{"formula": "bare Ru(0001)", "case": "C atom (bonded to H, 2 C and Hf, and to Ru of the surface) of intact adsorbed Hf(MeCp)2Me(OMe), coverage 0.63 per nm²", "xc": "r2SCAN on r2SCAN+rVV10 geometries", "remark": "partly dissociated, with a bond stretched by over 18%; at best metastable, as a reacted form is lower", "Bader charge of C (ground state) [e]": -0.34, "Bader charge of C (with the core hole, counting its charge) [e]": -1.29, "adsorbate's gain of Bader electrons with the core hole (which overstates the charge transfer)": 0.67}
{"formula": "aminated m-HfO2(001) with 3.8 bridging NH2/nm² and 3.8 bridging OH/nm²", "case": "C atom (in C6O6W; bonded to O and W; C-O 1.15 Å, C-W 2.02 Å) of reacted W(CO)6 (turned into C6H2NO6W (with NH2 from the slab, on Hf)), adsorbed at a surface density of 0.95 × 10¹⁴ per cm²", "xc": "r2SCAN on r2SCAN+rVV10 geometries", "remark": "the surface is metastable, as it has a lower form; other products may be lower", "Bader charge of C (ground state) [e]": 0.82, "Bader charge of C (with the core hole, counting its charge) [e]": 0.26, "adsorbate's gain of Bader electrons with the core hole (which overstates the charge transfer)": 0.16}
{"formula": "bare TiN(100) surface", "case": "C atom (bonded to 3 H and N) of intact adsorbed HNEtMe, adsorbed at a surface density of 0.86 × 10¹⁴ per cm²", "xc": "r2SCAN on r2SCAN+rVV10 geometries", "remark": "the hole is probably overscreened in this small cell", "Bader charge of C (with the core hole, counting its charge) [e]": -0.87, "adsorbate's gain of Bader electrons with the core hole (which overstates the charge transfer)": 0.60}
{"formula": "bare Cu2O(111) surface", "case": "C atom (in C13H17HfO; bonded to 3 H and O) of reacted Hf(MeCp)2Me(OMe) (split into C13H17HfO (on O) and CH3 (on Cu)), adsorbed at a surface density of 0.81 × 10¹⁴ per cm²", "xc": "r2SCAN on r2SCAN+rVV10 geometries", "remark": "another termination may be more stable; the surface is metastable, as it has a lower form; includes a rearrangement of the slab; other products may be lower", "Bader charge of C (ground state) [e]": 0.50, "Bader charge of C (with the core hole, counting its charge) [e]": -0.54, "adsorbate's gain of Bader electrons with the core hole (which overstates the charge transfer)": 0.15}
{"formula": "α-cristobalite SiO2(101) with 4.9 single silanols per nm²", "case": "C atom (in CHNiO2; bonded to H, 2 O and Ni) of the adsorbed product of the step O-Ni(C5H5)* + HCOOH → O-Ni(O2CH)* + CpH (earlier: NiCp2 binds at O-H and loses Cp as CpH), coverage 0.61 per nm²", "xc": "r2SCAN on r2SCAN+rVV10 geometries", "remark": "the product may have lower forms; less sure, as electrons probably drifted into a level that the hole pulls down", "Bader charge of C (with the core hole, counting its charge) [e]": 0.47, "adsorbate's gain of Bader electrons with the core hole (which overstates the charge transfer)": 0.26}
{"formula": "bare Mo(110)", "case": "C atom (in C8H21N2Si; bonded to N and 3 C; one of 2 alike) of reacted SiH2(NHtBu)2 (split into C8H21N2Si (on Mo) and H (on Mo)), coverage 0.65 per nm²", "xc": "r2SCAN on r2SCAN+rVV10 geometries", "remark": "other products may be lower", "Bader charge of C (ground state) [e]": 0.38, "Bader charge of C (with the core hole, counting its charge) [e]": -0.70, "adsorbate's gain of Bader electrons with the core hole (which overstates the charge transfer)": 0.54, "range of the initial-state C 1s shifts over the like atoms (highest less lowest) [eV]": 0.05}
{"formula": "clean (110) surface of tantalum", "case": "C atom (in C5H12AlO; bonded to 3 H and Al) of reacted AlMe2(OiPr) (split into C5H12AlO (on Ta) and H (on Ta)), adsorbed at a surface density of 0.81 × 10¹⁴ per cm²", "xc": "r2SCAN on r2SCAN+rVV10 geometries", "remark": "other products may be lower", "Bader charge of C (ground state) [e]": -0.77}
{"formula": "bare (10-10) face of beta-Si3N4", "case": "C atom (in C5H7O2; bonded to H and 2 C) of reacted acetylacetone (enol) (split into C5H7O2 (on Si) and H (on N)), adsorbed at a surface density of 0.76 × 10¹⁴ per cm²", "xc": "r2SCAN on r2SCAN+rVV10 geometries", "remark": "other products may be lower", "Bader charge of C (ground state) [e]": 0.09}
{"formula": "bare GaN(10-10) surface", "case": "C atom (bonded to O and Mo, and to N of the surface) of intact adsorbed Mo(CO)6, adsorbed at a surface density of 1.01 × 10¹⁴ per cm²", "xc": "r2SCAN on r2SCAN+rVV10 geometries", "remark": "less sure, as electrons probably drifted into a level that the hole pulls down", "Bader charge of C (with the core hole, counting its charge) [e]": 0.14, "adsorbate's gain of Bader electrons with the core hole (which overstates the charge transfer)": 0.93}
{"formula": "clean (111) surface of platinum", "case": "C atom (bonded to H, 2 C and Hf; one of 5 alike) of intact adsorbed HfCp(NMe2)3, adsorbed at a surface density of 0.94 × 10¹⁴ per cm²", "xc": "r2SCAN on r2SCAN+rVV10 geometries", "remark": "the hole is probably overscreened in this small cell; a charge-transfer final state, so the main line may lie higher", "Bader charge of C (with the core hole, counting its charge) [e]": -1.28, "adsorbate's gain of Bader electrons with the core hole (which overstates the charge transfer)": 0.78}
{"formula": "hydroxylated anatase TiO2(001), with 4.7 terminal OH per nm²", "case": "C atom (in C2H5O; bonded to 3 H and C) of the adsorbed product of the step OH* + EtOH → OEt* + H2O, coverage 0.78 per nm²", "xc": "r2SCAN on r2SCAN+rVV10 geometries", "remark": "the real surface's full reconstruction is left out; the product may have lower forms", "Bader charge of C (ground state) [e]": 0.06, "Bader charge of C (with the core hole, counting its charge) [e]": -1.11, "adsorbate's gain of Bader electrons with the core hole (which overstates the charge transfer)": 0.15}
{"formula": "clean (110) surface of tungsten", "case": "C atom (bonded to N and 2 C, and to W of the surface; C-N 1.41 Å, C-C 1.42 to 1.45 Å, C-surface W 2.20 Å) of intact adsorbed benzotriazole, adsorbed at a surface density of 0.88 × 10¹⁴ per cm²", "xc": "r2SCAN on r2SCAN+rVV10 geometries", "Bader charge of C (ground state) [e]": 0.22, "Bader charge of C (with the core hole, counting its charge) [e]": -0.88, "adsorbate's gain of Bader electrons with the core hole (which overstates the charge transfer)": 0.92}